Calculated properties

crystal	space group	system	method	remark	result
FeNi2Te	#38	-	r²SCAN	the magnetic order is undecided	largest atomic moment 3.12 μB; magnetisation 0.70 T; size of the spin polarisation at Fermi level 21 %; lead of parallel spins over the best other order 0.0 meV per magnetic atom
Mg4Co7P6	Im-3m	(111) surface	r²SCAN	-	adsorption energy of whole CO2 in r2SCAN -1.18 eV